Within r²SCAN, SrLiAs (P-6m2) is found to have a formation energy of -1.12 eV/atom.
Within r²SCAN, ScHf2N2S2 (R-3m) is found to have a formation energy of -1.97 eV/atom.
Au<sub>3</sub>Pt<sub>2</sub>GeTe<sub>12</sub> (P2/m) was studied in r2SCAN+rVV10, where its formation energy equals -0.17 eV/atom.
Within r²SCAN, Ag3Zn2Ga (P21/m) is found to have a formation energy of 0.00 eV/atom.
Within r²SCAN, Ni<sub>2</sub>Lu<sub>2</sub>Br (P6<sub>3</sub>/mmc) is found to have a formation energy of -0.79 eV/atom.
Within r2SCAN+rVV10, LaTlTe<sub>2</sub> (P6<sub>3</sub>/mmc) is found to have a formation energy of -1.31 eV/atom.
Pd<sub>3</sub>Th (P6<sub>3</sub>/mmc) was studied in r²SCAN, where its formation energy equals -0.94 eV/atom.
MoTeO<sub>6</sub> (P321) was studied in r2SCAN+U, where its formation energy equals -1.45 eV/atom.
CuRh<sub>6</sub>Mg<sub>4</sub>As<sub>6</sub> (Im-3m) was studied in r²SCAN, where its formation energy equals -0.61 eV/atom.
Within r²SCAN, AlLuO<sub>3</sub> (P2<sub>1</sub>/m) is found to have a formation energy of -3.57 eV/atom.
Be<sub>2</sub>CaSrO<sub>4</sub> (Pc) was studied in r2SCAN+rVV10, where its formation energy equals -3.05 eV/atom.
Within r²SCAN, Ti<sub>3</sub>AgSe<sub>6</sub> (P31m) (no spin) is found to have a formation energy of -1.12 eV/atom.